Computed values

formula, case, functional, remark, shortest bond from adsorbate H to surface Cu [Å]
SiH3(NMe2) adsorbed on bare Cu(110), "coverage 0.93 per nm², intact", rev-vdW-DF2, "at best metastable, as a reacted form is lower in r2SCAN+rVV10", 1.63